Compound	Case	Functional	d_Ru-O (new bond, product state) [Å]
hydroxylated monoclinic HfO2(-111), with 2.3 terminal OH and 2.3 bridging OH per nm²	reaction Ru(tmm)(CO)3 → Ru(tmm)(CO)2* + CO (Ru(tmm)(CO)3 = tricarbonyl(trimethylenemethane)ruthenium), 1.31 nm² cell	r²SCAN+rVV10	2.24